Computed values

monoclinic YNbO4(010)/monoclinic LaNbO4(22-1) junction by r²SCAN+rVV10 with HSE06 band edges -> Ev(YNbO4) - Ev(LaNbO4) -0.694 eV, Ec(YNbO4) - Ec(LaNbO4) -0.772 eV